Computed values

two α-In₂Se₃-type In₂S₃ layers, the upper one fourfold side up and the lower one fourfold side down, sliding from AbBcA BaCcB to AbBcA CbAaC stacking, -2% in-plane biaxial strain, sites labeled bottom to top, uppercase for anions and lowercase for cations by r²SCAN+rVV10 (remark: not checked against measurements) → magnitude of ΔV across a lone α-In₂Se₃-type In₂S₃ layer on this lattice 1.672 V, 2D elastic coefficient C11 for an individual layer 96.1 N/m, 2D elastic coefficient C12 for an individual layer 42.0 N/m